Computed values

Task: estimate the harmonic transition-state theory on RPBE//rev-vdW-DF2 result for the reaction RuO(PhEt)* → Ru(PhEt)* + O* on Ru(10-15) (PhEt: ethylbenzene) (remark: the barrier may be too low, as DFT didn't follow the whole path).
Answer: log10 of the forward rate constant in s⁻¹ (200 °C) 9.4, log10 of the forward rate constant in s⁻¹ (300 °C) 10.0, log10 of the forward rate constant in s⁻¹ (400 °C) 10.5 and log10 of the backward rate constant in s⁻¹ (300 °C, per site at unit coverages) 4.5

Task: estimate the harmonic transition-state theory on rev-vdW-DF2 result for CH3CHI* dissociation to CH3CH* + I* at the (111) surface of copper (remark: this method missed its lab check on barriers).
Answer: log10 of the forward rate constant in s⁻¹ (200 °C) 12.0, log10 of the forward rate constant in s⁻¹ (300 °C) 12.2, log10 of the forward rate constant in s⁻¹ (400 °C) 12.3 and log10 of the backward rate constant in s⁻¹ (300 °C, per site at unit coverages) 5.3

Q: What does harmonic transition-state theory on rev-vdW-DF2 give for the reaction SiH3Br* → SiH3* + Br* on Si-terminated tetragonal MoSi2(112) (remark: this method missed its lab check on barriers)?
A: The log10 of the forward rate constant in s⁻¹ (200 °C) is 9.3, the log10 of the forward rate constant in s⁻¹ (300 °C) is 9.7, the log10 of the forward rate constant in s⁻¹ (400 °C) is 10.0, the log10 of the backward rate constant in s⁻¹ (300 °C, per site at unit coverages) is -1.1 and the log10 of the reaction probability per collision from the gas (300 °C) is -2.4.

Task: estimate the harmonic transition-state theory on RPBE//rev-vdW-DF2 result for the reaction cyclo[CH(SiI3)CHCHCHCH]* → cyclo[CH(SiI2)CHCHCHCH]* + I* on Si-terminated MnP-type RhSi(011) (axes b < a < c) (remark: the barrier may be too low, as DFT didn't follow the whole path).
Answer: log10 of the forward rate constant in s⁻¹ (200 °C) 3.1, log10 of the forward rate constant in s⁻¹ (300 °C) 4.8, log10 of the forward rate constant in s⁻¹ (400 °C) 6.0, log10 of the backward rate constant in s⁻¹ (300 °C, per site at unit coverages) -8.1 and log10 of the reaction probability per collision from the gas (300 °C) -15.1

Q: What does harmonic transition-state theory on r²SCAN+rVV10//rev-vdW-DF2 give for the reaction Mo(N(CH3)2)4* → Mo(CH3NCH2)(N(CH3)2)3* + H* on Mo(110) precovered with 3.4 C2H5 per nm² (A = 1.75 nm²) (remark: the same calculation in rev-vdW-DF2 missed its lab check on clean surfaces' barriers; may be too fast, as any rise to the separated fragments isn't counted)?
A: The log10 of the forward rate constant in s⁻¹ (200 °C) is 9.0, the log10 of the forward rate constant in s⁻¹ (300 °C) is 9.7, the log10 of the forward rate constant in s⁻¹ (400 °C) is 10.2 and the log10 of the reaction probability per collision from the gas (300 °C, if the layer doesn't block it) is 0.0.

Q: What does harmonic transition-state theory on optB88-vdW//rev-vdW-DF2 give for the surface dissociation step CH3NH* + * → CH2NH* + H* on Ni/Si-terminated NiSi(111) (remark: the same calculation in rev-vdW-DF2 missed its lab check on barriers; the barrier may be too low, as DFT didn't follow the whole path)?
A: The log10 of the forward rate constant in s⁻¹ (200 °C) is 2.5, the log10 of the forward rate constant in s⁻¹ (300 °C) is 4.1, the log10 of the forward rate constant in s⁻¹ (400 °C) is 5.2 and the log10 of the backward rate constant in s⁻¹ (300 °C, per site at unit coverages) is 1.8.

Q: What does harmonic transition-state theory on RPBE//rev-vdW-DF2 give for the elementary step SiClI* → SiI* + Cl* on the Si-terminated (011) surface of IrSi (axes b < a < c)?
A: The log10 of the forward rate constant in s⁻¹ (200 °C) is 8.9, the log10 of the forward rate constant in s⁻¹ (300 °C) is 9.5 and the log10 of the forward rate constant in s⁻¹ (400 °C) is 10.0.

Task: estimate the harmonic transition-state theory on optB88-vdW//rev-vdW-DF2 result for the reaction AlH(CH3)2Cl* + Cu* → AlH(CH3)Cl* + Cu(CH3)* on Al-terminated θ-CuAl2(001) (remark: the same calculation in rev-vdW-DF2 missed its lab check on barriers; an adsorbate has partly split; the surface itself rearranges; further bonds break past the saddle).
Answer: log10 of the forward rate constant in s⁻¹ (200 °C, per site at unit coverages) 1.8, log10 of the forward rate constant in s⁻¹ (300 °C, per site at unit coverages) 3.5 and log10 of the forward rate constant in s⁻¹ (400 °C, per site at unit coverages) 4.7